Calculated properties

When a polycrystalline CsCl-type IrAl wire with 1 nm of insulating liner (aspect ratio 2, 295 K, diffuse walls, grain length = line width) is calculated with LAK + a Boltzmann-Landauer line model (remark: not checked against measurements; some of the line model's inputs missed their lab checks; the grain boundaries' resistance may not be converged), the R/L at 8 nm trench width is 23000 Ω/μm, the R/L at 10 nm trench width is 10300 Ω/μm, the R/L at 15 nm trench width is 2630 Ω/μm, the R/L at 20 nm trench width is 1040 Ω/μm, the R/L at 50 nm trench width is 63.6 Ω/μm and the R/L at 12 nm trench width is 5530 Ω/μm.
When a polycrystalline bcc Mo interconnect line with a 1 nm nonconducting liner (trench twice as deep as wide, 295 K, diffuse walls, grain length a third of the conductor's width) is calculated with LAK + a Boltzmann-Landauer line model (remark: not checked against measurements; some of the line model's inputs missed their lab checks; the grain boundaries' resistance may not be converged), the R/L at 12 nm trench width is 1770 Ω/μm.
When a polycrystalline C54 TiSi2 interconnect line with a 1 nm nonconducting liner (trench twice as deep as wide, 295 K, diffuse walls, grain length a third of the conductor's width) is calculated with LAK + a Boltzmann-Landauer line model (remark: not checked against measurements; some of the line model's inputs missed their lab checks), the R/L at 12 nm trench width is 3470 Ω/μm.
When a polycrystalline C11b MoSi2 interconnect line with a 0.5 nm nonconducting liner (aspect ratio 2, 295 K, diffuse walls, grain length = line width) is calculated with r²SCAN + a Boltzmann-Landauer line model (remark: not checked against measurements; some of the line model's inputs missed their lab checks; the grain boundaries' resistance may depend on the cell; the grain boundaries' resistance may not be converged), the R/L at 8 nm trench width is 47400 Ω/μm, the R/L at 10 nm trench width is 23000 Ω/μm, the R/L at 15 nm trench width is 6430 Ω/μm, the R/L at 20 nm trench width is 2660 Ω/μm and the R/L at 50 nm trench width is 178 Ω/μm.
When a polycrystalline bcc W interconnect line with a 1 nm nonconducting liner (trench twice as deep as wide, 295 K, diffuse walls, grain length three times the conductor's width) is calculated with PBEsol + a Boltzmann-Landauer line model (remark: not checked against measurements; some of the line model's inputs missed their lab checks), the R/L at 12 nm trench width is 662 Ω/μm.